Formula & Functional & Remark & Common logarithm of the compensating charge per cubic centimetre \\
\hline
WSe2 with Nb impurities at 10^18 cm⁻³, grown at 600 °C under conditions corresponding to 0.1 on a scale from anion-poor (0) to anion-rich (1) & r2SCAN & an upper limit & 12 \\